First-principles data

A free-standing 2D crystal of hexagonal molybdenum ditelluride (1-layer) was studied in r²SCAN, where its electron effective mass equals 0.53 m₀.
CSi3 in R3m was studied in GGA-PBEsol, where its density of states within about 0.2 eV of the Fermi energy equals 0.224 states/eV per atom and its mean Fermi speed equals 8.080 10⁵ m/s.
A Pb substitutional on Na in ordered Na0.5Li0.5BaH3 in Fm-3m (1/4 substitution) was studied in PET-OMat-S (machine-learned potential), where its substitutional energy equals 2.8 eV.
A free-standing 2D crystal of Nb3S3TeSe2 was studied in r²SCAN (remark: doubtful), where its vacuum work function equals 5.5 eV.